First-principles data

formula, space group, case, method, remark, result, lab value
Na2CdSnTe4, "I-42m, tetragonal", -, PBEsol, -, volume per atom 29.8 Å³ per atom, -
CdZn2S2Se, "I-4m2, tetragonal", "(100) surface plane, d_slab = 9.9 Å", MS2, -, conduction band minimum below the vacuum level 3.87 eV, -
PtNiAl2, "Pmn2_1, orthorhombic", "(100) surface plane, d_slab = 8.2 Å", PBEsol, -, surface energy 1.84 J m⁻², -
La6Ag2SiGeS14, "P3, trigonal", -, r2SCAN, -, formation energy per atom -1.83 eV per atom, -
HfSn2S3Se3, -, isolated sheet, PET-OMAD-S (machine-learned potential), -, mixing energy relative to isostructural SnSSe and HfSSe sheets 7.320 meV per atom, -
In3GaP4, P-43m, -, PBE, -, formation energy per atom -0.27 eV per atom, -
SnPbF4, "P4/mmm, tetragonal", -, HSE06@PBE, -, calculated band-gap energy 4.34 eV, "SnPbF4 (fluorite, Fm-3m): band gap 3.5 eV (quenched to room temperature)"
KRb2Au3Sb2, "R-3m, rhombohedral", -, PBEsol, -, bulk modulus K 20 GPa, -
GeSiO3, "R-3, rhombohedral", -, rev-vdW-DF2, -, volume per atom 12.4 Å³ per atom, -
CdS, "P6_3/mmc, hexagonal", "(11-20) surface plane, d_slab = 11.5 Å", HSEsol, -, E_vac − E_VBM 6.83 eV, CdS (P63mc): ionisation energy 7.21 eV
SnGeO4, "I4_1/a, tetragonal", "(001) surface plane, d_slab = 8.0 Å", HSE06@PBE, -, calculated minimum direct energy gap 3.056 eV, -
InC, Fm-3m, "neutral In interstitial, 32-atom cell, In-rich", PET-OMAD-S (machine-learned potential), -, ΔEf 3.55 eV, -
MgHfZrO5, Amm2, -, PBEsol, -, formation energy per atom -3.38 eV per atom, -
AuSn2In2, "C2, monoclinic", "Ag substitutional on Au (AgAu) (site 1 of 2), 1 in every 6 substituted", r2SCAN, -, a-axis length 6.525 Å; b 12.01 Å; lattice parameter c 6.427 Å; mean dopant–neighbour distance over the 8 closest atoms 2.899 Å; ΔV/V (per-atom volumes) 0.252 %, -
hcp Co, "P6_3/mmc, hexagonal", "substitutional Au (AuCo), 1 in every 36 substituted", PBEsol, -, energy of substitution 0.90 eV, -
PdAgCuIn, "P3m1, trigonal", "(11-20) surface plane, d_slab = 4.6 Å", PW91, doubtful, "near-Fermi-level density of states (DOS, window half-width ≈ 0.2 eV) 0.602 states/eV per atom", -
CsRbO6Cl2, "R3m, rhombohedral", "Te substitutional on Cl (TeCl) (site 2 of 2), 1 in every 6 substituted", LDA, -, net spin magnetization integrated over the cell 1.001 μ_B; maximum local spin moment 0.193 μ_B, -
In2GaAlAs4, "R3m, rhombohedral", "neutral As on the In site (AsIn) (site 1 of 2), supercell size: 32 atoms, reference: pure elements", PBEsol, doubtful, ΔEf 1.54 eV, -
ZrC, -, "(001) film, about 9 Å thick, with Hf for the outermost Zr", PBE, -, average nearest-neighbor distance ⟨dNN⟩ 2.291 Å; distance between the outermost atomic planes 7.040 Å; nearest-neighbour distance from a substitution site to the rest of the slab 2.236 Å, -
Sr3Zn6Sb2As4, "C2/m, monoclinic", -, PBEsol, -, ΔE_mix vs. P-3m1 SrZn2Sb2 and P-3m1 SrZn2As2 10.89 meV per atom, -
TiPtSi2, "Pmn2_1, orthorhombic", -, MACE-MPA-0 (machine-learned potential), -, formation energy per atom -0.57 eV per atom, -
ZrSSe, "P3m1, trigonal", "isolated sheet, 1L", LDA, doubtful, E_vac − E_VBM 5.95 eV, -
HfSnSi2O8, "Cmm2, orthorhombic", "Cl substitutional on O (ClO) (site 4 of 4), 1 in every 16 substituted", PBE, -, a-axis length 6.869 Å; b 6.337 Å; lattice parameter c 6.083 Å; mean dopant–neighbour distance over the 3 closest atoms 2.474 Å; ΔV/V (per-atom volumes) 7.561 %, -
TiMoW2Ge8, "Pm, monoclinic", -, PBE+rVV10L, -, calculated band-gap energy 0.00 eV, -